reaction Rh(acac)(CO)2* → Rh(acac)(CO)* + CO* on Rh(211) precovered with 1.7 acac per nm², 1.78 nm² cell, acac: acetylacetonate by harmonic transition-state theory on rev-vdW-DF2 (remark: this method missed its lab check on clean surfaces' barriers; any barrier to entering the layer is left out; may be too fast, as any rise to the separated fragments isn't counted) -> decadic logarithm of the reactive sticking coefficient at 300 °C in the absence of blocking by the layer 0.0
Ru(0001) with a quarter monolayer of atomic oxygen adsorbed at hcp hollows in a (2×2) arrangement, surface Ru atom (bonded to H and 9 Ru, and to Si of the adsorbate; 1.2 Å below the adsorbate-free surface's top heavy atom) beside intact adsorbed SiH2(NMe2)2, θ = 0.99 nm⁻² by r2SCAN on r2SCAN+rVV10 geometries (remark: at best metastable, as a reacted form is lower; a bond of the surface opens) -> ground-state QTAIM charge of Ru -0.03 e, Bader charge of Ru with the core hole (hole charge included) -0.33 e
F elimination from adsorbed RhF₆ to adsorbed RhF₅ on Si-terminated RhSi(011) (MnP-type, lattice axes b < a < c) carrying 7.6 I/nm², supercell area of 1.58 nm² by harmonic transition-state theory on r2SCAN+rVV10//rev-vdW-DF2 (remark: the same calculation in rev-vdW-DF2 missed its lab check on clean surfaces' barriers; the layer rearranges into a higher form than its reference, and a lower one may exist; may be too fast, as any rise to the separated fragments isn't counted) -> log10 of the forward rate constant in s⁻¹ at 200 °C 9.6, log10 of the forward rate constant in s⁻¹ at 300 °C 10.2, log10 of the forward rate constant in s⁻¹ at 400 °C 10.5
α-cristobalite SiO2(101) with 4.9 single silanols per nm², band of the Si-O stretch of O bonded to Al and Si (mixed with the Al-O stretch of O bonded to Al and Si; one mode per cell) at the reacting site before the step Al-O-H* + HfCl4 → Al-O-HfCl3* + HCl (earlier: AlMe3 monomer binds at O-H and loses Me as CH4, then H2O replaces the grafted group's Me with OH, releasing CH4 (twice)), 1.6 nm² cell by rev-vdW-DF2 (remark: such values missed their lab check in r2SCAN+rVV10) -> band position (harmonic approximation) 1080 1/cm
unsupported (001) nanosheet comprising 6 cationic layers of antipolar Pbca-ZrO₂, indexed on a 10.1 × 5.3 × 5.1 Å cell, bare, doped with 2 N for O and 1 O vacancy per 53 Å² cell, dopants in the outermost cation layer by r2SCAN+rVV10 (remark: this method missed its lab check; includes a lasting rearrangement of the host; the doped film is only metastable with the dopants in the middle; includes a rearrangement of a face with the dopants in the middle) -> segregation energy (mid-slab reference, negative values favourable) -0.532 eV per N
polar o-phase (Pca21) Hf₀.₅Zr₀.₅O₂ (010) film with 6 layers of metal ions and vacuum on both sides, spontaneous polarization along c, Hf/Zr/Hf/Zr plane sequence, top and bottom surfaces each with 1 HF added per 27 Å² by one-shot HSE06 on r2SCAN+rVV10 orbitals and geometries (remark: not checked against measurements; the bare film is only metastable) -> binding energy per adsorbed HF relative to the pristine film (negative for favorable binding) -2.230 eV
rutile germanium dioxide [P4₂/mnm], Ga-Ga pair (Ga_{Ge}–Ga_{Ge}), charge 0, spin 1, about Cs symmetry, nucleus: Ge with 6 O at 1.82 to 1.93 Å, 1.93 Å from the atom with the most spin by HSE06 -> nuclear quadrupole coupling constant C_Q of ⁷³Ge 19.2 MHz, quadrupolar asymmetry parameter η_Q 0.56, spin density integrated over the atom's Voronoi cell -0.009 electrons, PAW-sphere s spin population of the atom -0.003 electrons, l = 1 component of the spin population in the atom's PAW sphere -0.008 electrons, integrated d spin density inside the atomic PAW sphere -0.002 electrons
amorphous In-Ga-Zn-O (In:Ga:Zn = 1:4:1), Ga atom (bonded to 4 O; 3.62 Å from the defect) at an O vacancy (charge +2; the missing O was bonded to 2 Ga and 1 Zn; nearest metals Ga at 2.3 Å, Zn at 2.4 Å, Ga at 2.6 Å, Ga at 3.5 Å and Ga at 3.6 Å) by r²SCAN (remark: not checked against measurements; a learned potential made the glass; without the cell's charged background, about 0.2 eV higher per unit of positive charge; with the core hole its sign may differ) -> initial-state gallium 1s core-electron binding energy minus its mean value in the film without defects 0.37 eV, initial-state contribution to the Ga 1s binding energy shift, referenced to the same atom with no defect present 0.12 eV
zincblende gallium antimonide [F4̄3m], Mn atom occupying a Ga lattice site, defect conc. 1E20/cm3, q = -1, 5 unpaired e⁻, excl. free-carrier scattering by r2SCAN + T-matrix and Boltzmann transport (remark: this method missed its lab check on dopants that give free carriers; the defect's scattering is probably a little low; leaves out scattering by the defect's spin or reorientation) -> mean phonon scattering rate at 0.5 THz due solely to defect-induced IFC changes 0.082 ns⁻¹, mean phonon scattering rate at 1 THz due solely to defect-induced IFC changes 2.4 ns⁻¹, mean phonon scattering rate at 1.5 THz due solely to defect-induced IFC changes 42 ns⁻¹, mean phonon scattering rate at 2 THz due solely to defect-induced IFC changes 31 ns⁻¹, mean phonon scattering rate at 3 THz due solely to defect-induced IFC changes 2.5 ns⁻¹
amorphous In-Ga-Zn oxide (In:Ga:Zn = 1:3:6), O atom (bonded to 1 In, 1 Ga and 1 Zn; 3.24 Å from the defect) at interstitial H (charge -1; as H on metal; nearest metals Zn at 1.6 Å, Zn at 1.8 Å, Zn at 2.6 Å, Ga at 2.9 Å and Ga at 3.4 Å) by r²SCAN (remark: such values missed their lab check; a learned potential made the glass; usually not the lowest form at this charge; includes a lasting rearrangement of the glass) -> ¹⁷O quadrupole coupling C_Q (eQV_zz/h) 4.11 MHz, η_Q 0.58
C [Fd-3m], Ge on C's site next to S on C's site, charge -1, spin 1/2, about Cs symmetry, nucleus: C with 4 C at 1.53 to 1.55 Å, 2.36 Å from the atom with the most spin, mean of 2 alike by PBEsol on HSE06 geometries -> ¹³C isotropic hyperfine parameter a_iso 23.8 MHz, dipolar part of the ¹³C hyperfine interaction, (A∥ − A_iso)/2 0.93 MHz, spin density integrated over the atom's Voronoi cell 0.017 electrons
clean Ir(111), ordered monolayer of the alkyne C20H38 (R-C≡CH → RCC* + ½ H2, R = octadecyl), surface density 5.24 molecules per nm², 1 in each cell by r2SCAN+rVV10 on rev-vdW-DF2 geometries (remark: not checked against measurements; a thicker slab probably binds a little more strongly) -> monolayer formation energy per molecule from the uncoated substrate and the vapor (negative values favorable) -3.01 eV